DFT results

O12VY6 in R-3 by r²SCAN -> (ρλ)_max (worst transport axis) 105 ×10⁻¹⁶ Ω m², degree of spin polarization of the current -100 %
Mg3WN3 in Cmcm by r²SCAN -> perceptual lightness L* 65, a* coordinate in CIELAB color space 0.00, CIELAB yellow-blue coordinate b* -2, metric chroma C*_ab 2